[r²SCAN+rVV10] SnCl2 adsorbed on α-cristobalite SiO2(101) with 4.9 single silanols per nm², coverage 0.61 per nm², intact: shortest Sn_ads–O_surf bond distance = 2.31 Å, shortest H···Cl hydrogen-bond distance (surface O-H donor) = 2.21 Å, largest Δr(Sn–Cl) upon adsorption = 0.072 Å